DFT results

| Formula | Case | Theory | E_f (unrelaxed) [eV] | ΔM_tot [Bohr magnetons] |
|---|---|---|---|---|
| C40 NbGe₂ | neutral vacant Nb site, Nb-rich conditions | DFT (r2SCAN) | 3.15 | 0.0 |